formula  space group  functional  result
ScTi3Pd12  P4/mmm  DFT (r2SCAN)  resistivity × MFP, worst axis 50.2 ×10⁻¹⁶ Ω m²
KCo2ScCl8  C2/m  r2SCAN+U+rVV10  V/N 26.1 Å^3/atom